Crystal  Symmetry  System  Method  Result
Sn2GeSi7  Imm2, No. 44  -  PBEsol  lowest zone-centre optic mode frequency (negative when imaginary) 53.56 1/cm
PbI2  -  sheet  PET-OMat-S (machine-learned potential)  lowest zone-centre optic mode frequency (negative when imaginary) 53.47 1/cm
diamond (carbon)  -  biaxial ε_∥ = -1%, (111) plane  r²SCAN+D3(BJ)  lowest zone-centre optic mode frequency (negative when imaginary) 1337 1/cm
CdZn5S5Se  P3m1, No. 156  -  PET-OMat-S (machine-learned potential)  lowest zone-centre optic mode frequency (negative when imaginary) 34.31 1/cm
Fe2CoCu  Pmmm  -  EAM (force field)  lowest zone-centre optic mode frequency (negative when imaginary) 92.19 1/cm
potassium niobium hydride (KNbH3)  Pm-3m, No. 221  -  PBEsol  lowest zone-centre optic mode frequency (negative when imaginary) 182.0 1/cm
InTe  I4/mcm  +3% biaxial strain in the (001) plane  PBE  lowest zone-centre optic mode frequency (negative when imaginary) -33.97 1/cm
hafnium niobium tin antimonide (Hf3Nb3SnSb)  R3, No. 146  -  PET-OMat-S (machine-learned potential)  lowest zone-centre optic mode frequency (negative when imaginary) 77.05 1/cm
intermetallic LiPtGa2  Fm-3m, No. 225  -  PBEsol  lowest zone-centre optic mode frequency (negative when imaginary) 127.6 1/cm
SiH  P-3m1, No. 164  biaxial ε_∥ = -1%, (0001) plane  LDA  lowest zone-centre optic mode frequency (negative when imaginary) 386.6 1/cm
fluorite-type PtSn2  -  -  PBEsol  lowest zone-centre optic mode frequency (negative when imaginary) 131.2 1/cm
cubic dirubidium sulfide  -  at 3 GPa  PBE  lowest zone-centre optic mode frequency (negative when imaginary) 95.64 1/cm; mean clamped-ion dielectric constant 3.266
sodium magnesium vanadium oxide (NaMgVO4)  Cmcm, No. 63  -  PET-OMat-S (machine-learned potential)  lowest zone-centre optic mode frequency (negative when imaginary) 98.53 1/cm
WMoTe4  -  sheet  r2SCAN  lowest zone-centre optic mode frequency (negative when imaginary) 74.23 1/cm
intermetallic Fe6MnPt  P4/mmm, No. 123  -  PET-OMat-S (machine-learned potential)  lowest zone-centre optic mode frequency (negative when imaginary) 119.0 1/cm
sodium silver selenide (NaAgSe)  P4/nmm, No. 129  -  r²SCAN+rVV10  lowest zone-centre optic mode frequency (negative when imaginary) 52.70 1/cm
intermetallic TiNi3  Pm-3m, No. 221  lattice fixed to that of FeNi3  SevenNet-0 (machine-learned potential)  lowest zone-centre optic mode frequency (negative when imaginary) 187.7 1/cm
B19 TiPd  -  uniaxial strain ε = +1.5% along [010]  PBE  lowest zone-centre optic mode frequency (negative when imaginary) 75.07 1/cm
tin bismuth telluride (SnBi2Te4)  -  two-dimensional (2D) nanosheet  PET-OMat-S (machine-learned potential)  lowest zone-centre optic mode frequency (negative when imaginary) 24.86 1/cm
rhombohedral elemental antimony  -  biaxial ε_∥ = +1%, (0001) plane  MACE-MPA-0 (machine-learned potential)  lowest zone-centre optic mode frequency (negative when imaginary) 119.7 1/cm
magnesium zinc selenide (MgZnSe2)  R-3m, No. 166  -  PBE  lowest zone-centre optic mode frequency (negative when imaginary) 39.05 1/cm
tungsten niobium telluride (WNbTe4)  P-6m2, No. 187  -  rev-vdW-DF2  lowest zone-centre optic mode frequency (negative when imaginary) 24.63 1/cm
Ag2Ga2SeTe3  Fmm2, No. 42  -  PET-MAD-S 1.6 (machine-learned potential)  lowest zone-centre optic mode frequency (negative when imaginary) -55.36 1/cm
LiPSe2  Cc, No. 9  -  PET-OMAD-S (machine-learned potential)  lowest zone-centre optic mode frequency (negative when imaginary) 63.35 1/cm